Computed values

At the r²SCAN+U+rVV10 level, TiF3 in C2/c, no. 15 shows a net magnetization of 0.2 μB per atom. According to r2SCAN meta-GGA, FeCo5Ge3 in P63/mcm, no. 193 has a ΔHf of 0.0 eV atom⁻¹. At the r2SCAN meta-GGA level, the (20-21) surface of NaBaBi in P-62m shows a surface energy per unit area of 0.5 J m-2. According to r2SCAN meta-GGA, W2MnB2 in P4/mbm has a ΔHf of -0.4 eV atom⁻¹. At the AMSET (on r²SCAN's bands) level, InAsTe in Pnma, no. 62 shows an electron mobility μn in the solar cell of 590.3 cm2/V·s and a μh in the photovoltaic cell of 209.9 cm2/V·s. At the r2SCAN meta-GGA level, Sc2Pt6B in R-3m, no. 166 shows a volume of 15 Å3/atom. At the r2SCAN meta-GGA level, Ti3Mn2Rh in P4/mmm, no. 123 shows a shear modulus of 68 GPa and an elastic modulus (E) of 178 GPa. According to Slack's formula on r²SCAN+rVV10's elastic constants, CuScSe2 in C2/m, no. 12 has a Slack-model lattice thermal conductivity κL at room temperature of 5.1 W/(m·K).